Calculated properties

crystal	system	method	remark	E_act vs. separately adsorbed reactants [eV]
the reaction Ni(tmeda)Cl2* + SiCl3* → Ni(tmeda)Cl* + SiCl4* on Ni-terminated δ-Ni2Si(100) (axes b < a < c)	tmeda: tetramethylethylenediamine	optB88-vdW//rev-vdW-DF2	the same calculation in rev-vdW-DF2 missed its lab check; only an estimate, as no saddle converged; further bonds break past the saddle	0.78
elementary step acac* + NH3* -> Hacac* + NH2* on the Ru(10-11) surface	Hacac: acetylacetone (enol), acac: acetylacetonate	r2SCAN+rVV10//rev-vdW-DF2	the same calculation in rev-vdW-DF2 missed its lab check	1.29